Simulation summary

monoclinic Ga2ZrTeO8 [P2] was studied in HSE06 hybrid DFT, where its calculated least direct gap equals 3.90 eV.
a (11-20)-oriented trigonal Hf2PON surface [P3m1] was studied in r2SCAN meta-GGA, where its surface energy equals 1.71 J/m2.
Within VASP (PBE), Ge (top layer: 30 nm, [P] = 2×10¹⁹ cm⁻³, substrate: [Ga] = 1×10¹⁷ cm⁻³, anneal: 200 s at 600 °C) is found to have an active dopant at the surface of 1.98 10¹⁹ cm⁻³.
monoclinic K2BeO2 [P2_1/c] was studied in r2SCAN+rVV10, where its density equals 2.55 g/cm³, its energy above competing phases equals 21 meV/atom and its cohesive energy equals 4.31 eV/atom.
Within r2SCAN+rVV10, trigonal PbLa2I2 [P-3m1] is found to have a net moment of 0.00 μB/atom.
InP:Zn ([Zn] = 10^17 cm⁻³, growth temperature 900 °C, anion share 0) was studied in VASP (PBEsol with hybrid band edges), where its log10 of the holes per cm³ equals 16.98, its acceptor level equals 0.0341 eV and its supersaturation equals -0.961 eV.
monoclinic BiSbBr4Cl2 [C2] was studied in optB86b-vdW, where its density equals 4.49 g/cm³ and its energy above competing phases equals 18 meV/atom.
cubic Ba2Pt [Fm-3m] was studied in DFT (PBE), where its energy of formation equals -0.61 eV/atom.
Within r2SCAN+rVV10, UN2 [Fm-3m] (no spin) is found to have a density of 12.20 g/cm³ and a cohesive energy of 6.82 eV/atom. Measurements on UN2 (cubic, Fm-3m) find a density of 11.73 g/cm³ (theoretical density).
Within G₀W₀@r2SCAN (with r2SCAN's spin-orbit coupling added), cubic KTaO3 is found to have a calculated least direct gap by G0W0 with spin-orbit coupling of 4.40 eV and a calculated excess of the least direct gap over the band gap by G0W0 with spin-orbit coupling of 0.65 eV.
BaInGeH [R-3m] was studied in r2SCAN+rVV10, where its net moment equals 0.00 μB/atom.
Within r2SCAN+rVV10, orthorhombic SnICl [Pnma] is found to have a net moment of 0.00 μB/atom.